At the r2SCAN with HSE06 band edges level, a V_Be center in monoclinic Be2Ge2AsP3 [C2] (in the growth regime where the defect forms most readily) shows a formation energy with Fermi level at valence band top (charge +2) of 1.91 eV, a formation energy with Fermi level at valence band top (charge +1) of 2.14 eV, a formation energy with Fermi level at valence band top (charge 0) of 2.58 eV, a formation energy with Fermi level at valence band top (charge -1) of 3.21 eV and a formation energy with Fermi level at valence band top (charge -2) of 3.88 eV.

At the r2SCAN+rVV10 with HSE06 band edges level, a Co_Sn center in tetragonal Cd2SnSiAs4 [I-4] (in the growth regime where the defect forms most readily) shows a formation energy with Fermi level at valence band top (charge +2) of 2.41 eV, a formation energy with Fermi level at valence band top (charge +1) of 1.99 eV, a formation energy with Fermi level at valence band top (charge 0) of 2.08 eV, a formation energy with Fermi level at valence band top (charge -1) of 2.43 eV, a formation energy with Fermi level at valence band top (charge -2) of 3.11 eV and a formation energy with Fermi level at valence band top (charge -3) of 4.96 eV.

At the r2SCAN+rVV10 with HSE06 band edges level, a F_S center in monoclinic Rb2SrThS4 [P2/m] (defect at 2m (0.26, 0, 0.7), formation energy minimized over allowed chemical potentials) (remark: further charges may be stable) shows a formation energy with Fermi level at valence band top (charge +1) of -2.23 eV and a formation energy with Fermi level at valence band top (charge 0) of 0.63 eV.

At the r2SCAN with HSE06 band edges level, Mg vacancy in MgTa2Ir3Sb3 [Cc] (in the growth that favours it most) shows a formation energy with Fermi level at valence band top (charge 0) of 1.89 eV, a formation energy with Fermi level at valence band top (charge -1) of 1.95 eV and a formation energy with Fermi level at valence band top (charge -2) of 2.17 eV.